Computed values

Crystal	System	Functional	Remark	Quadrupole coupling C_Q of ¹⁷O [MHz]	Field-gradient asymmetry η
non-crystalline InGaZnO4 formed by cooling at 3 kelvin per picosecond	O atom (bonded to 2 In and 1 Zn; 1.74 Å from the defect) at interstitial H (charge +1; as a hydroxyl; nearest metals Zn at 2.4 Å, Zn at 2.5 Å, In at 2.6 Å, Ga at 2.9 Å and In at 3.0 Å)	r2SCAN	such values missed their lab check; a learned potential made the glass; includes a lasting rearrangement of the glass	4.43	0.23